Computed values

mBEEF predicts that LiO8P3 (C2/m) has a directionally averaged hole effective mass (harmonic mean) of 1.934 m_e.

MACE-MPA-0 (machine-learned potential) predicts that Ti3Ru3IrPt2Sn3 (Imm2) has an atomic volume of 16 Å³ per atom.